Simulation summary

r²SCAN gives La8MgHf4O20 in Pm a distance to the convex hull of 76 meV/atom, a cohesive energy (E_coh) of 7.11 eV/atom, a density of 6.79 g/cm^3 and a formation enthalpy with spin-orbit coupling of -3.607 eV/atom.